First-principles data

diamond cubic Si (Fd-3m), Ag on Si's site, charge +1, spin 1, about Cs symmetry, nucleus: Si with 4 Si at 2.35 to 2.36 Å, 3.75 Å from the atom with the most spin, mean of 2 alike by r2SCAN on HSE06 geometries (remark: the ground state is unsure) → net spin on the atom (in its Voronoi cell) 0.036 electrons
monoclinic ZrO₂, O monovacancy paired with Mg at the Zr position, charge +1, spin 1/2, on the O site with 3 Zr at a mean 2.09 Å, about C1 symmetry, nucleus: Zr with 7 O at 2.03 to 2.27 Å, 2.21 Å from the atom with the most spin by DD-PBE0 on HSE06 geometries (remark: this charge is never the stable one; the isotropic part lacks core polarization) → axial ⁹¹Zr hyperfine coupling b (A∥ = a + 2b) 0.40 MHz
extra Y atom in hydrogenated amorphous silicon carbide (SiC:H) with 42% H, charge +3, mean over cells' lowest sites by r²SCAN (remark: this method missed its lab check; the glass is a bond-switching model) → distance from Y to its nearest atom 2.10 Å
CH₃CCHCCH₂(ads) → CH₂CCHCCH₂(ads) + H(ads) on Al/Cu-terminated η2-CuAl(001) in the b < c < a axis setting by rev-vdW-DF2 (remark: not checked against measurements) → reaction energy (each species adsorbed separately) 0.40 eV
zinc-blende ZnS (F-43m), vacancy of S next to a vacancy of Zn, in its lowest form at each charge by HSE (remark: not checked against measurements) → change in formation energy at a hydrostatic volume change of -1.5% (charge -2, Fermi level at the valence band top) -219 meV, change in formation energy at a hydrostatic volume change of +1.5% (charge -2, Fermi level at the valence band top) 186 meV, change in formation energy at -2% biaxial strain in the (001) plane in the most favourable orientation (charge -2, Fermi level at the valence band top) -376 meV, change in formation energy at +2% biaxial strain in the (001) plane in the most favourable orientation (charge -2, Fermi level at the valence band top) -6 meV, change in formation energy at -1% strain under uniaxial stress along [110] in the most favourable orientation (charge -2, Fermi level at the valence band top) -167 meV, change in formation energy at +1% strain under uniaxial stress along [110] in the most favourable orientation (charge -2, Fermi level at the valence band top) -20 meV
adsorbed CH₃O on the Co/Si-terminated (110) surface of CoSi₂, 1.21 nm² cell by rev-vdW-DF2 (remark: the surface itself rearranges; at best metastable in rev-vdW-DF2; may be far too high, as forms that rebuild the surface were set aside) → work function (13.2 per nm²) 2.57 eV, mean Bader charge per adsorbate (13.2 per nm²) -0.84 e
dangling bond of As3≡Ga• type near the In₀.₅Ga₀.₅As(110)/Al₂O₃ interface, 1.2 Å into the In0.5Ga0.5As from interface 1, the upper (110) face of In0.5Ga0.5As against Al2O3, total charge -1, reaction: Ga-H + H in a bond of the channel → bare Ga + H2 by r²SCAN (remark: one path at one site in one model; the bonds that change differ from those named; only H's modes are counted; not checked against measurements) → zero-point correction to the forward barrier (with hydrogen) -0.075 eV, zero-point correction to the forward barrier (with deuterium) -0.053 eV, zero-point correction to the reverse barrier (with hydrogen) -0.113 eV, zero-point correction to the reverse barrier (with deuterium) -0.080 eV, zero-point correction to the reaction energy (with hydrogen) 0.037 eV, zero-point correction to the reaction energy (with deuterium) 0.026 eV
β-Ga2O3 (C2/m), In on Ga's site next to Zn on Ga's site, charge -1, on the Ga site with 6 O at 1.94 to 2.07 Å by r²SCAN (remark: such values missed their lab check) → initial-state O 1s binding-energy shift from the perfect crystal (one atom 1.4 Å from the defect's centre) -0.73 eV, initial-state O 1s binding-energy shift from the perfect crystal (one atom 1.5 Å from the defect's centre) -0.79 eV, initial-state O 1s binding-energy shift from the perfect crystal (one atom 2.4 Å from the defect's centre) -0.78 eV, initial-state O 1s binding-energy shift from the perfect crystal (one atom 2.5 Å from the defect's centre) -0.46 eV, initial-state O 1s binding-energy shift from the perfect crystal (one atom 2.6 Å from the defect's centre) -0.76 eV, initial-state O 1s binding-energy shift from the perfect crystal (one atom 2.7 Å from the defect's centre) -0.42 eV
gas-phase dissociative electron attachment e⁻ + Co(EtCp)(OH) → Co(OH)⁻ + EtCp by PBE0-D3(BJ)//ωB97X-D3(BJ) (remark: not checked against measurements) → thermochemical threshold energy at 0 K 2.28 eV
amorphous Ga-Zn oxide (Ga:Zn = 1:2), Ga atom (bonded to 4 O at 1.81 to 1.87 Å), defect-free, quenched sample 7 by LAK on r2SCAN geometries (remark: such values missed their lab check; a learned potential made the glass) → quadrupole coupling C_Q of ⁷¹Ga 11.3 MHz
aqueous [Sn(C6H5O7)(OH)2(H2O)]⁻, octahedral, singlet, ligand bound by 1 alcohol O and 2 carboxyl O, protonated at carboxyl O; ligand, in any protonation state: citrate by ωB97M-V/SMD//B3LYP-D4 with no outer waters → Wiberg bond order from Sn to the ligand's alcohol O 0.49, lowest Wiberg bond order from Sn to the ligand's carboxyl O 0.39, highest Wiberg bond order from Sn to the ligand's carboxyl O 0.41, lowest Wiberg bond order from Sn to hydroxide 0.63, highest Wiberg bond order from Sn to hydroxide 0.64, Wiberg bond order from Sn to water 0.28
tetragonal (P42/nmc) Hf0.5Zr0.5O2 with N on 3.12% of the anion sites and F on 3.12% of the anion sites, stress-free, one quasi-random Hf16Zr16O60N2F2 cell by HSE (remark: the same calculation in r2SCAN+rVV10 missed its lab check; the tetragonal cell is distorted, and is tetragonal only on average) → mean static permittivity (at fixed strain) 38.6, lowest principal static permittivity (at fixed strain) 19.4, middle principal static permittivity (at fixed strain) 39.0, highest principal static permittivity (at fixed strain) 57.3
zircon (ZrSiO₄), P at the Si position paired with Al at the Si position, in its lowest form at each charge by HSE (remark: not checked against measurements) → relaxation volume (charge 0) 2.9 Å³, slope of the formation energy with tensile biaxial strain in the (001) plane (charge 0) -29 meV/%, slope of the formation energy with tensile strain under uniaxial stress along [100] (charge 0) -14 meV/%
4H-SiC (P63mc), Be on Si's site next to Ga on Si's site, 4H polytype, charge 0, spin 1/2, on the hexagonal site of Si and the hexagonal site of Si, about C1 symmetry, nucleus: Si with 4 C at 1.85 to 1.91 Å, 1.85 Å from the atom with the most spin by DD-PBE0 on HSE06 geometries (remark: not fully relaxed; probably depends on the cell's size) → net spin on the atom (in its Voronoi cell) 0.002 electrons
bare InAs(110), etch step *InCl2 + Cl2(g) → *InCl2-Cl + Cl (on 1 As) (Cl2 splitting its Cl-Cl bond; once the site has reacted with 2 Cl2), 1.57 nm² cell by HSE06-D3(BJ)//r2SCAN+rVV10 (remark: not checked against measurements; a higher saddle may lie on the way; a lower path may exist; other bonds change too; the product isn't quite the equation's; the saddle covers only a later part of the step; the saddle covers only part of the step; the saddle may be that of another motion) → reverse barrier 1.76 eV
surface of dried amorphous SiO₂, with exposed Si atoms under strain and 1.4 free OH per square nanometre, C atom (in C2H8NSi; bonded to 3 H and N; one of 2 alike) of reacted SiH3(NMe2) (split into C2H8NSi (on O) and H (on Si)), coverage 0.69 per nm² by PBEsol ΔSCF on r2SCAN+rVV10 geometries (remark: its lab check passed, but had no case like this; one small patch, and a learned potential made the glass; the surface is metastable, as it has a lower form; other products may be lower) → core-level C 1s binding energy (from the vacuum level of the adsorbate-free surface, calibrated to one measured line) 291.31 eV